Simulation summary

compound	space group	system	functional	result
Zr3Ir2NiZn2Ga	Cm	Hf substituting for Zr (site 1 of 2), 1 in 9	r2SCAN	density of states within about 0.4 eV of the Fermi level 0.612 states/eV per atom
La₆C₂N	C2/m	(010)-oriented surface, 3.6 Å thick film	HSE06	computed band gap 0.00 eV